According to r²SCAN, CsBeH3 in C2/m has a second-order elastic constant C11 of 28.4 GPa, a second-order elastic constant C12 of 7.8 GPa, a second-order elastic constant C13 of 8.5 GPa, a second-order elastic constant C22 of 29.3 GPa, a second-order elastic constant C23 of 7.6 GPa and a second-order elastic constant C33 of 17.9 GPa.
According to r²SCAN, Ce8Re13B12 in R-3m has a second-order elastic constant C11 of 366 GPa, a second-order elastic constant C12 of 139 GPa, a second-order elastic constant C13 of 172 GPa, a second-order elastic constant C33 of 315 GPa, a second-order elastic constant C44 of 70.6 GPa and a second-order elastic constant C14 of 3.5 GPa.
At the r²SCAN level, Ca5Ge4 in C2/m shows a second-order elastic constant C11 of 67.8 GPa, a second-order elastic constant C12 of 31.4 GPa, a second-order elastic constant C13 of 30.8 GPa, a second-order elastic constant C22 of 101 GPa, a second-order elastic constant C23 of 23.2 GPa and a second-order elastic constant C33 of 81.5 GPa.
At the r²SCAN level, Ir2RhSc3 in P-3m1 shows a second-order elastic constant C11 of 269 GPa, a second-order elastic constant C12 of 123 GPa, a second-order elastic constant C13 of 118 GPa, a second-order elastic constant C33 of 275 GPa, a second-order elastic constant C44 of 66.4 GPa and a second-order elastic constant C14 of -7.5 GPa.
According to r²SCAN, Cu2RhZn6 in C2/m has a second-order elastic constant C11 of 198 GPa, a second-order elastic constant C12 of 112 GPa, a second-order elastic constant C13 of 83.9 GPa, a second-order elastic constant C22 of 163 GPa, a second-order elastic constant C23 of 117 GPa and a second-order elastic constant C33 of 178 GPa.
According to r²SCAN, EuMgPd in Pnma has a second-order elastic constant C11 of 81.7 GPa, a second-order elastic constant C12 of 43.5 GPa, a second-order elastic constant C13 of 33.4 GPa, a second-order elastic constant C22 of 74.5 GPa, a second-order elastic constant C23 of 45.2 GPa and a second-order elastic constant C33 of 76.9 GPa.
At the r²SCAN level, GaRh2Zn in Fm-3m shows a second-order elastic constant C11 of 315 GPa, a second-order elastic constant C12 of 156 GPa and a second-order elastic constant C44 of 109 GPa.
At the r²SCAN level, AlCuIrPt in F-43m shows a second-order elastic constant C11 of 297 GPa, a second-order elastic constant C12 of 205 GPa and a second-order elastic constant C44 of 130 GPa.
According to r²SCAN, NbTa3V8 in P3m1 has a second-order elastic constant C11 of 288 GPa, a second-order elastic constant C12 of 169 GPa, a second-order elastic constant C13 of 164 GPa, a second-order elastic constant C33 of 293 GPa, a second-order elastic constant C44 of 46.5 GPa and a second-order elastic constant C14 of 0.5 GPa.
At the r2SCAN+rVV10 level, C24H20N2O6 in P-1 shows a second-order elastic constant C11 of 27.8 GPa, a second-order elastic constant C12 of 7.8 GPa, a second-order elastic constant C13 of 13.0 GPa, a second-order elastic constant C22 of 18.2 GPa, a second-order elastic constant C23 of 10.8 GPa and a second-order elastic constant C33 of 18.6 GPa.
According to r²SCAN, InPt6Sc5 in Immm has a second-order elastic constant C11 of 223 GPa, a second-order elastic constant C12 of 124 GPa, a second-order elastic constant C13 of 102 GPa, a second-order elastic constant C22 of 181 GPa, a second-order elastic constant C23 of 136 GPa and a second-order elastic constant C33 of 203 GPa.
According to r²SCAN, O12Sr4TiZr3 in P-1 has a second-order elastic constant C45 of 0.1 GPa, a second-order elastic constant C46 of 1.0 GPa and a second-order elastic constant C56 of 1.6 GPa.
According to r2SCAN+rVV10, Ba4CaS5 in R-3m has a second-order elastic constant C11 of 81.3 GPa, a second-order elastic constant C12 of 28.1 GPa, a second-order elastic constant C13 of 35.7 GPa, a second-order elastic constant C33 of 79.2 GPa, a second-order elastic constant C44 of 37.9 GPa and a second-order elastic constant C14 of 11.1 GPa.
At the r²SCAN level, CuGe4Hf2 in Cmcm shows a second-order elastic constant C44 of 87.9 GPa, a second-order elastic constant C55 of 104 GPa and a second-order elastic constant C66 of 87.6 GPa.
At the r²SCAN level, Pt2Si2Y3 in Cmcm shows a second-order elastic constant C11 of 207 GPa, a second-order elastic constant C12 of 79.9 GPa, a second-order elastic constant C13 of 89.8 GPa, a second-order elastic constant C22 of 176 GPa, a second-order elastic constant C23 of 81.5 GPa and a second-order elastic constant C33 of 161 GPa.
At the r2SCAN+U level, pseudobrookite Fe2O5Ti shows a second-order elastic constant C11 of 312 GPa, a second-order elastic constant C12 of 153 GPa, a second-order elastic constant C13 of 149 GPa, a second-order elastic constant C22 of 292 GPa, a second-order elastic constant C23 of 105 GPa and a second-order elastic constant C33 of 292 GPa.
According to r²SCAN, Er3FO10Si3 in P21/c has a second-order elastic constant C44 of 58.1 GPa, a second-order elastic constant C55 of 97.8 GPa, a second-order elastic constant C66 of 64.7 GPa, a second-order elastic constant C15 of -5.2 GPa, a second-order elastic constant C25 of -14.9 GPa and a second-order elastic constant C35 of 11.8 GPa.
At the r²SCAN level, P3PdSr2Zn2 in P63/mmc shows a second-order elastic constant C11 of 147 GPa, a second-order elastic constant C12 of 55.9 GPa, a second-order elastic constant C13 of 36.9 GPa, a second-order elastic constant C33 of 125 GPa and a second-order elastic constant C44 of 36.4 GPa.
At the r²SCAN level, TiSiO4 in F-43m shows a second-order elastic constant C11 of 146 GPa, a second-order elastic constant C12 of 109 GPa and a second-order elastic constant C44 of 36.6 GPa.
At the r2SCAN+rVV10 level, GaNSnSr2 in P21/m shows a second-order elastic constant C11 of 106 GPa, a second-order elastic constant C12 of 27.2 GPa, a second-order elastic constant C13 of 27.9 GPa, a second-order elastic constant C22 of 118 GPa, a second-order elastic constant C23 of 23.0 GPa and a second-order elastic constant C33 of 75.2 GPa.
At the r²SCAN level, GaGe4La4Ni2 in C2/m shows a second-order elastic constant C46 of 3.8 GPa.
At the r2SCAN+rVV10 level, Rb2MnSiS4 in Fddd shows a second-order elastic constant C11 of 61.1 GPa, a second-order elastic constant C12 of 10.6 GPa, a second-order elastic constant C13 of 9.5 GPa, a second-order elastic constant C22 of 26.1 GPa, a second-order elastic constant C23 of 12.4 GPa and a second-order elastic constant C33 of 31.2 GPa.
According to r²SCAN, Mg3Sn2Sr in C2/m has a second-order elastic constant C44 of 24.7 GPa, a second-order elastic constant C55 of 22.8 GPa, a second-order elastic constant C66 of 18.3 GPa, a second-order elastic constant C15 of -6.0 GPa, a second-order elastic constant C25 of 4.3 GPa and a second-order elastic constant C35 of 3.7 GPa.
At the r²SCAN level, FeMn2Pd8 in C2/m shows a second-order elastic constant C44 of 85.0 GPa, a second-order elastic constant C55 of 40.2 GPa, a second-order elastic constant C66 of 83.9 GPa, a second-order elastic constant C15 of -21.9 GPa, a second-order elastic constant C25 of 3.1 GPa and a second-order elastic constant C35 of 20.0 GPa.
According to r2SCAN+U, Ca2CrHfO6 in P21/c has a second-order elastic constant C11 of 297 GPa, a second-order elastic constant C12 of 139 GPa, a second-order elastic constant C13 of 104 GPa, a second-order elastic constant C22 of 316 GPa, a second-order elastic constant C23 of 99.3 GPa and a second-order elastic constant C33 of 351 GPa.
At the r2SCAN+rVV10 level, C24H24CoN6O4 in P-1 shows a second-order elastic constant C11 of 37.1 GPa, a second-order elastic constant C12 of 24.4 GPa, a second-order elastic constant C13 of 17.4 GPa, a second-order elastic constant C22 of 49.3 GPa, a second-order elastic constant C23 of 18.5 GPa and a second-order elastic constant C33 of 35.6 GPa.
At the r²SCAN level, Au2La2Zn3 in C2/m shows a second-order elastic constant C11 of 124 GPa, a second-order elastic constant C12 of 68.8 GPa, a second-order elastic constant C13 of 60.4 GPa, a second-order elastic constant C22 of 113 GPa, a second-order elastic constant C23 of 48.3 GPa and a second-order elastic constant C33 of 111 GPa.
According to r²SCAN, Ni3V in Pmmn has a second-order elastic constant C44 of 90.3 GPa, a second-order elastic constant C55 of 80.3 GPa and a second-order elastic constant C66 of 49.0 GPa.
According to r2SCAN+rVV10, orthorhombic Sb2Se3 has a second-order elastic constant C11 of 30.0 GPa, a second-order elastic constant C12 of 15.7 GPa, a second-order elastic constant C13 of 14.5 GPa, a second-order elastic constant C22 of 83.1 GPa, a second-order elastic constant C23 of 23.2 GPa and a second-order elastic constant C33 of 43.0 GPa.
According to r²SCAN, Sr4Mg3In in P4/mmm has a second-order elastic constant C11 of 32.7 GPa, a second-order elastic constant C12 of 17.5 GPa, a second-order elastic constant C13 of 18.5 GPa, a second-order elastic constant C33 of 31.1 GPa, a second-order elastic constant C44 of 24.1 GPa and a second-order elastic constant C66 of 21.6 GPa.
At the r2SCAN+rVV10 level, RbSb in P212121 shows a second-order elastic constant C44 of 4.8 GPa, a second-order elastic constant C55 of 9.7 GPa and a second-order elastic constant C66 of 2.9 GPa.
According to r2SCAN+U, Ba2CrO4 in P21/c has a second-order elastic constant C11 of 90.3 GPa, a second-order elastic constant C12 of 44.2 GPa, a second-order elastic constant C13 of 47.4 GPa, a second-order elastic constant C22 of 157 GPa, a second-order elastic constant C23 of 48.2 GPa and a second-order elastic constant C33 of 104 GPa.